crystal	symmetry	theory	magnetic moment per atom [μ_B/atom]
Ni2MnO4	P-1	r²SCAN+U	0.7
Fe$_{2}$In$_{3}$GaO$_{9}$	Cmcm	r²SCAN+U	0.0